Simulation summary

SrIr₂Zn in R3̄m, neutral vacancy on the Zn sublattice, 32-atom cell, from the pure elements / PET-MAD-S 1.6 (machine-learned potential) / formation energy: 1.88 eV
La4Si3 in I-43d, neutral La vacancy, 28-atom cell, La-rich / r2SCAN meta-GGA / formation energy: 3.82 eV
YAu₈Al₄ in C2/m, neutral H interstitial, 26-atom cell, from the pure elements / PET-MAD-S 1.6 (machine-learned potential) / formation energy: 0.91 eV
YZr₂Cu₉ in R3̄m, neutral Zr antisite on the Cu site (site 1 of 3), 36-atom cell, from the pure elements / HSE06 hybrid DFT (remark: doubtful: it includes the strain energy of another functional's geometry) / formation energy: 1.28 eV
La₂Ni₃IrGe₄ in P4mm, neutral vacancy on the Ni sublattice (4-fold site), 30-atom cell, from the pure elements / DFT (PBEsol) / formation energy: 0.98 eV
Hf₃Ti₂W₃C₄ in P3m1, neutral interstitial C, 48-atom cell, from the pure elements / optPBE-vdW (remark: doubtful: it includes the strain energy of another functional's geometry) / formation energy: -2.39 eV
Ca₃LaY₃Te₈ in R3̄m, neutral Te antisite on the Ca site, 30-atom cell, from the pure elements / DFT (PBEsol) (remark: doubtful: the cell, or its vacuum, may be too small for this result) / formation energy: 3.12 eV
Ba₂Ta₅O₉ in P4/mmm, neutral vacancy on the O sublattice (site 1 of 4), 32-atom cell, from the pure elements / r2SCAN meta-GGA / formation energy: 6.21 eV
HfSn3SSe7 in P3m1, neutral Se vacancy (site 2 of 7), 36-atom cell, from the pure elements / MACE-MPA-0+D3(BJ) (machine-learned potential) / formation energy: 3.22 eV
Zr4AlC2Sb in P-6m2, neutral Al-on-Sb antisite, 32-atom cell, from the pure elements / r2SCAN meta-GGA / formation energy: 0.21 eV
In3GaSe2S2 in P3m1, neutral In vacancy (site 2 of 6), 48-atom cell, from the pure elements / HSE06+D3(BJ) (remark: doubtful: it includes the strain energy of another functional's geometry) / formation energy: 2.81 eV
Au8Cu4Bi in C2/m, neutral Au vacancy (site 1 of 4), 26-atom cell, from the pure elements / DFT (PBEsol) / formation energy: 0.72 eV
PbSn₄S₅ in I4, neutral S antisite on the Sn site, 30-atom cell, from the pure elements / optB88-vdW (remark: doubtful: it includes the strain energy of another functional's geometry) / formation energy: 1.93 eV
Ti3VO6 in Pm, neutral Ti vacancy (site 2 of 3), 30-atom cell, from the pure elements / r2SCAN meta-GGA (remark: doubtful: it includes the strain energy of another functional's geometry) / formation energy: 1.51 eV
Ba₂SnBiO₆ in Fm3̄m, neutral vacancy on the Ba sublattice, 40-atom cell, from the pure elements / r2SCAN meta-GGA / formation energy: 6.89 eV
Ca₃AsP₂ in P6̄2m, neutral vacancy on the Ca sublattice (site 1 of 2), 36-atom cell, from the pure elements / MACE-MPA-0 (machine-learned potential) / formation energy: 3.23 eV